1. BaMg4STe4 [P213, No. 198]: r2SCAN+rVV10 mass per unit volume 3.86 g/cm^3, ΔE vs. competing phases 101 meV per atom, atomisation energy per atom 3.54 eV atom⁻¹
2. Ge2Ru2Sr [I4/mmm, No. 139]: r2SCAN meta-GGA mass per unit volume 7.49 g/cm^3, ΔE vs. competing phases -101 meV per atom, atomisation energy per atom 4.98 eV atom⁻¹, density of states at the Fermi level 0.36 per eV per atom